First-principles data

r2SCAN predicts that CsRb2AlF6 (R-3m) has an electron effective mass of 0.65 electron masses.
r2SCAN gives Cs2RbSnF6 (R-3m) a mean Bader charge (Cs) of 0.92 e, a mean Bader charge (Rb) of 0.90 e, a mean Bader charge (Sn) of 2.22 e and a mean Bader charge (F) of -0.82 e.